Calculated properties

crystal & symmetry & system & theory & remark & result \\
\hline
SrO$_{2}$ & C2/c & applied [010]–[001] shear of +2.25% & MS-B86bl & doubtful: the differences between the cells may be largely numerical noise or rounding & harmonic mean of the directional hole effective masses 1.724 m₀ \\
MgCdS$_{2}$ & P3m1 & (10$\bar{1}$0)-plane biaxial strain: -1% & MS1 & - & harmonic mean of the directional hole effective masses 0.611 m₀; total energy per atom referenced to zero strain 1.463 meV per atom; average in-plane stress (tensile positive) -0.842 GPa \\